Computed values

Ca₁₃Bi₃Se₄I₉ (R3, rhombohedral) / r2SCAN / rigidity modulus 16 GPa / Young's modulus E 40 GPa
Fe₃Co₄Ge(001) surface (P4/mmm, tetragonal) / r2SCAN / surface energy per unit area 2.38 J m⁻²
Sr₃ZrSi₂O₉ (P3̄m1, trigonal) / r2SCAN / mean atomic volume 11.1 Å³/atom
YNi₇O₁₂ (Im3̄, cubic) / r2SCAN / ΔEf -1.40 eV atom⁻¹
VBO4 (C2221) / r2SCAN / ΔEf -2.48 eV atom⁻¹
GeMoO₅ (Cmcm, orthorhombic) / r2SCAN+U / rigidity modulus 76 GPa / Young's modulus E 204 GPa
Zn₃W₃O₈ (P6₃mc, hexagonal) / HSE06 / calculated Eg 1.94 eV
Co3Rh (C2/m), (001) surface, slab: large / r2SCAN / r²SCAN adsorption energy of O 0.14 eV